DFT results

* InP [F-43m], ordered N-for-P substitution (1 per 8 P sites), neutral In8P7N cell of symmetry F-43m, in shear on (111) along [11-2], other stresses relaxed: DFT (PBEsol) true shear stress (at 28.9% shear strain) 3.18 GPa, true shear stress (at 29.8% shear strain) 2.99 GPa, true shear stress (at 31.5% shear strain) 3.01 GPa
* SiO2 [P41212], α-cristobalite structure, in shear on (010) along [100], other stresses relaxed: r2SCAN meta-GGA (remark: past the peak, where the crystal may have given way; past the first instability in r2SCAN) true shear stress (at 56.9% shear strain) 13.2 GPa
* cubic AlN [F-43m], in shear on (111) along [1-10], other stresses relaxed: r2SCAN meta-GGA true shear stress (at 21% shear strain) 13.2 GPa, true shear stress (at 24.5% shear strain) 14.1 GPa, true shear stress (at 28% shear strain) 14.9 GPa, true shear stress (at 30.2% shear strain) 15.0 GPa, true shear stress (at 31.5% shear strain) 15.0 GPa, true shear stress (at 33.2% shear strain) 14.6 GPa
* ZrC [Fm-3m], in shear on (111) along [11-2], other stresses relaxed: r2SCAN meta-GGA (remark: past the first instability in r2SCAN) true shear stress (at 17.5% shear strain) 30.0 GPa, true shear stress (at 21% shear strain) 34.9 GPa, true shear stress (at 24.5% shear strain) 39.1 GPa, true shear stress (at 28% shear strain) 42.7 GPa, true shear stress (at 31.5% shear strain) 45.6 GPa, true shear stress (at 35% shear strain) 47.6 GPa